Calculated properties

We ran ωB97X-D3(BJ) on gaseous SnCl3(dmae) (name: trichloro(2-dimethylaminoethoxo)tin) and found that its Hirshfeld partial charge on tin is 0.56 e, its minimum Hirshfeld atomic charge q(Cl) is -0.22 e, its max. Hirshfeld charge on one Cl atom is -0.19 e and its Hirshfeld charge on the 2-dimethylaminoethoxo ligand is 0.04 e.
When electron-impact cracking of OsH4 gas to OsH3⁺ + H + 2e⁻ is calculated with B2GP-PLYP-D3(BJ)//ωB97X-D3(BJ) (remark: not checked against measurements), the minimum energy thermochemically required for the reaction at 0 K is 11.34 eV.
We ran r2SCAN+rVV10 on the etch step *W + *Br → WBr(g) (the W is an adatom, and takes Br from the terrace) on W(110) with 0.9 Br/nm² on the terrace (surface area of 1.13 nm² per cell) and found that its ZPE correction to the activation energy is -0.01 eV.
When the capture of a free electron by vapor-phase Ir(OAc)3 with dissociation to Ir(OAc)2⁻ + OAc is calculated with PBE0-D3(BJ)//ωB97X-D3(BJ) (remark: not checked against measurements), the minimum energy thermochemically required for the reaction at 0 K is 2.15 eV.
We ran r2SCAN ΔSCF on r2SCAN+rVV10 geometries on a Hf atom (in C6H18HfN3; bonded to 3 N, and to N and 2 O of the surface) of the adsorbed product of the step N-H* + Hf(NMe2)4 → N-Hf(NMe2)3* + HNMe2 on aminated (001) surface of monoclinic HfO2 with 3.8 bridging NH2 and 3.8 bridging OH groups per nm² (adsorption density 0.95 nm⁻²) (remark: its lab check passed, but had no case like this; the surface is metastable, as it has a lower form; the product may have lower forms; less sure for a transition metal in a compound) and found that its ΔBE(Hf 4f7/2) vs. the substrate peak is -0.94 eV, its initial-state term of ΔE_B(Hf 4f7/2) relative to the substrate line is -0.89 eV and its core-hole screening contribution to the Hf 4f7/2 BE shift relative to the substrate signal is -0.05 eV.
We ran r2SCAN+rVV10 on a Br atom (bonded to 3 Ru of the surface; one of 2 alike) of reacted SiBr4 (split into Br2Si (on O and Ru) and 2 × Br (on Ru)) on Ru(0001) with a quarter monolayer of atomic oxygen adsorbed at hcp hollows in a (2×2) arrangement (adsorption density 0.99 nm⁻²) (remark: other products may be lower) and found that its length of the shortest bond from bromine to surface ruthenium is 2.58 Å, its distance from Br to the farthest surface Ru atom bonded to it is 2.62 Å and its height h above the top non-H atom of the adsorbate-free slab is 1.0 Å.
We ran r2SCAN+rVV10//rev-vdW-DF2 on the reaction AlH3F* + TaF4* → TaHF4* + AlH2F* on Al-terminated Al3Ta(110) (remark: the same calculation in rev-vdW-DF2 missed its lab check; the saddle is mainly another motion than the bond's breaking) and found that its activation barrier with respect to the separately adsorbed reactants is 0.32 eV.
We ran ωB97X-D3(BJ) on the gas-phase oxidative addition Rh(Me-amd)(CO)2 + H2 → RhH2(Me-amd)(CO)2 (Me-amd: N,N'-dimethylacetamidinate) and found that its entropy of the singlet transition state relative to the separated reactants at 298 K and 1 bar is -115.1 J/(mol K) and its zero-point energy of the singlet transition state relative to the separated reactants is 8.1 kJ mol⁻¹.
We ran DFT (r2SCAN) on the (110) twin boundary in B20 CoSi (remark: r2SCAN probably overstates its magnetism; a lower structure may exist) and found that its maximum interstitial hole radius (hole center to nearest nucleus) is 2.07 Å.
We ran HSE06 on r2SCAN geometries on a Zn atom (bonded to 5 O at 1.90 to 2.48 Å) in non-crystalline In–Ga–Zn oxide with [In]:[Ga]:[Zn] = 1:3:6 (pristine, quenched model 1) (remark: such values missed their lab check; a learned potential made the glass; the sign means little, as η is near 1) and found that its ⁶⁷Zn NMR quadrupolar coupling parameter C_Q is -14.6 MHz.
We ran r2SCAN+rVV10 on the reaction Si-Si + NH3 → Si-NH2 + H-Si of one molecule with one Si-Si bond in amorphous Si44O66 cell representing SiOₓ at x = 1.5 (at one 2.42 Å bond picked for a low transition state, with the attacked Si bonded to 2 O and 2 Si, and the leaving Si to 2 O and 2 Si at angles of 101°, 105° and 125° to the bond, in the product) (remark: the glass is a bond-switching model) and found that its Bader effective charge of the Si being attacked is 2.39 e, its AIM charge on the departing silicon atom is 2.19 e, its Bader charge of the nitrogen from the molecule is -1.65 e and its Bader charge of the transferred hydrogen is -0.67 e.
We ran r2SCAN+rVV10//rev-vdW-DF2 on C2H5(ads) → CH3CH(ads) + H(ads) on IrAl(110) with mixed Al/Ir termination (remark: not checked against measurements) and found that its ΔE_r (each adsorbed species calculated separately) is -0.23 eV.
When layered hexagonal (held flat) Ga0.75Sc0.25N with Lu on 16.7% of the cation sites (stress-free, one quasi-random Ga28Sc12Lu8N48 cell) is calculated with HSE06 on r2SCAN+rVV10 geometries (remark: this method missed its lab check), the calculated bandgap (counting any defect levels) is 2.47 eV.
We ran DFT (r2SCAN) on an O atom (bonded to 3 In and 1 Ga; 2.52 Å from the defect) at an O vacancy holding one H (charge -1; as H on metal; the missing O was bonded to 4 In; nearest metals In at 1.8 Å, In at 2.0 Å, In at 2.6 Å, In at 2.8 Å and In at 3.4 Å) in amorphous In-Ga-Zn oxide (In:Ga:Zn = 4:1:1) (remark: such values missed their lab check; a learned potential made the glass; it may ionize in a larger cell; metals trap two of the electrons, and in HSE06 such forms are almost never as stable as charge +1) and found that its oxygen-17 quadrupolar coupling C_Q is -1.87 MHz and its EFG tensor asymmetry is 0.58.
We ran optB88-vdW//rev-vdW-DF2 on SiHCl* dissociation to SiH* and Cl* on Mo/Si-terminated t-MoSi2(110) (remark: not checked against measurements) and found that its ΔE_r (each adsorbed species calculated separately) is -0.37 eV.
When a (111)-oriented cubic Rh surface (Fm-3m, cubic) (outermost Rh atom of a relaxed 1×1 slab, thickness 15.4 Å, interlayer spacing 2.19 Å at the cleavage plane) is calculated with DFT (r2SCAN), the outward displacement from the ideal bulk position is -0.06 Å, the lateral atomic relaxation from the bulk-truncated position is 0.00 Å, the partial charge from Bader analysis is -0.05 e and the nearest-neighbor Rh-Rh distance is 2.645 Å.
We ran DFT (r2SCAN) on an O atom (neighbours Ga at 1.81 Å (which has 3 O), Ga at 1.89 Å (4 O), In at 2.20 Å (5 O); 3.29 Å from the defect) at an O vacancy (charge +1; the missing O was bonded to 2 In and 1 Ga; nearest metals In at 1.8 Å, Ga at 2.0 Å, Zn at 3.0 Å, In at 3.1 Å and Ga at 3.4 Å) in underdense amorphous InGaZnO4 of density 4.75 g/cm³ (remark: a learned potential made the glass; this form is never the stable one in HSE06) and found that its s-like net spin within the atom's PAW radius is 0.003 electrons and its l = 1 projected spin population in the atom's PAW augmentation sphere is 0.061 electrons.
When a C substitutional on O in bixbyite In2O3 (Ia-3, cubic) (charge state -1, 1 unpaired electron, free-carrier scattering neglected, defect concentration 1 × 10²⁰ cm⁻³) is calculated with r2SCAN + T-matrix and Boltzmann transport (remark: this method missed its lab check on dopants that give free carriers; the defect's scattering is probably a little low; leaves out scattering by the defect's spin or reorientation; the change in the bonds probably reaches beyond the atoms calculated), the thermal conductivity (lattice part, 200 K) is 19.6 W m⁻¹ K⁻¹, the thermal conductivity (lattice part, 400 K) is 8.96 W m⁻¹ K⁻¹ and the thermal conductivity (lattice part, 600 K) is 6.05 W m⁻¹ K⁻¹.
We ran ωB97M-V//ωB97X-D3(BJ) on the gas-phase ion-pair formation e⁻ + GaEt2 → GaEt⁺ + C2H5⁻ + e⁻ (remark: not checked against measurements) and found that its minimum energy thermochemically required for the reaction at 0 K is 8.81 eV.
We ran DFT (r2SCAN) on a Zn atom (bonded to 5 O; to 6 O without the defect; 2.62 Å from the defect) at an O vacancy holding one H (charge -1; as H on metal; the missing O was bonded to 1 In and 3 Zn; nearest metals Ga at 1.5 Å, In at 1.8 Å, Zn at 2.5 Å, Zn at 2.6 Å and Zn at 3.3 Å) in non-crystalline In–Ga–Zn oxide with [In]:[Ga]:[Zn] = 1:1:4 (remark: not checked against measurements; a learned potential made the glass; metals trap two of the electrons, and in HSE06 such forms are almost never as stable as charge +1; without the cell's charged background, about 0.2 eV higher per unit of positive charge; with the core hole its sign may differ) and found that its Zn 1s binding energy shift in the initial-state approximation, relative to the Zn mean in the pristine film is -0.15 eV and its Zn 1s BE shift (initial state only, same atom, defective minus pristine) is -0.15 eV.
When an 8-layer stack of BN in Ab Bc Ca Ab Bc Ca Ab Bc stacking (sites lettered from the bottom, anions in capitals) is calculated with DFT-LDA (remark: not checked against measurements), the electrostatic potential offset of layer 2 relative to layer 1 (averaged over each layer's atoms, layers labelled from the bottom) is 163.2 mV, the electrostatic potential offset of layer 3 relative to layer 2 (averaged over each layer's atoms, layers labelled from the bottom) is 147.8 mV, the electrostatic potential offset of layer 4 relative to layer 3 (averaged over each layer's atoms, layers labelled from the bottom) is 147.8 mV, the electrostatic potential offset of layer 5 relative to layer 4 (averaged over each layer's atoms, layers labelled from the bottom) is 147.8 mV, the electrostatic potential offset of layer 6 relative to layer 5 (averaged over each layer's atoms, layers labelled from the bottom) is 147.7 mV and the electrostatic potential offset of layer 7 relative to layer 6 (averaged over each layer's atoms, layers labelled from the bottom) is 147.6 mV.
We ran DFT (r2SCAN) on an O atom (bonded to 4 In at 2.09 to 2.29 Å) in non-crystalline In–Ga–Zn oxide with [In]:[Ga]:[Zn] = 10:1:1 (pristine, quenched model 2) (remark: such values missed their lab check; a learned potential made the glass) and found that its oxygen-17 quadrupolar coupling C_Q is -2.97 MHz and its EFG tensor asymmetry is 0.61.
We ran DFT (r2SCAN) on an extra Rh atom in amorphous Si3N4 (charge +2, mean over cells' lowest sites) (remark: this method missed its lab check; a learned potential made the glass; the guest binds to a flaw of the glass in some cells) and found that its distance between Rh and the closest atom is 2.01 Å.
When Mg/Si co-substituted wurtzite GaN with cation-site fractions of 25% Mg and 25% Si (zero external stress, random alloy modelled by one Ga24Mg12Si12N48 SQS) is calculated with r2SCAN+rVV10, the average Born effective charge of Ga perpendicular to the c axis is 2.63 e, the Z*_33(Ga), mean, with axis 3 along c is 2.76 e, the average Born effective charge of Mg perpendicular to the c axis is 1.88 e, the Z*_33(Mg), mean, with axis 3 along c is 2.00 e, the average Born effective charge of Si perpendicular to the c axis is 3.13 e and the Z*_33(Si), mean, with axis 3 along c is 3.20 e.